DFT results

At the PBEsol level, L12 PtPd3 (-2% biaxial strain parallel to (001)) (remark: without LO-TO splitting) shows a top zone-centre optical mode of 234 cm-1.
According to PBEsol, tetragonal Rb2CdF2I2 (#139) (remark: without LO-TO splitting) has a top zone-centre optical mode of 201 cm-1.
According to r2SCAN, Au (R-3m) (remark: without LO-TO splitting) has a top zone-centre optical mode of 117 cm-1.
At the PBEsol level, RuPt2Al4 (R-3m) (+2% uniaxial strain along [0001]) (remark: without LO-TO splitting) shows a top zone-centre optical mode of 345 cm-1.